DFT results

Within RPBE-D3//r2SCAN+rVV10, pyridine adsorbed on β-Si3N4(0001) with 6.0 Cl and 6.0 NH per nm² (coverage 0.67 per nm², intact) (remark: not checked against measurements) is found to have an adsorbate binding energy E<sub>b</sub> (more negative = stronger binding) of -0.33 eV.
Ir(EtCp)(cod) adsorbed on Ir(211) precovered with 7.7 NH per nm² (1.82 nm² cell, cod: 1,5-cyclooctadiene) was studied in optB88-vdW//rev-vdW-DF2 (remark: the same calculation in rev-vdW-DF2 missed its lab check on clean surfaces; an adsorbed state may be short-lived), where its adsorption energy ΔE<sub>ads</sub> (exothermic negative) equals -1.33 eV.
Within optB88-vdW//rev-vdW-DF2, Mo(N(CH<sub>3</sub>)<sub>2</sub>)4 adsorbed on Mo(321) pre-covered by 13.2 O atoms nm⁻² (1.67 nm² cell) (remark: the same calculation in rev-vdW-DF2 missed its lab check on clean surfaces; the layer has a lower arrangement that the search missed) is found to have an adsorption energy ΔE<sub>ads</sub> (exothermic negative) of -4.56 eV.
Within RPBE-D3//r2SCAN+rVV10, N<sub>2</sub>H<sub>4</sub> adsorbate on a fluorinated anatase TiO<sub>2</sub>(101) slab with 5.2 nm⁻² terminal F and 5.2 nm⁻² bridging F (coverage 0.86 per nm², intact) (remark: not checked against measurements) is found to have an adsorbate binding energy E<sub>b</sub> (more negative = stronger binding) of -0.92 eV.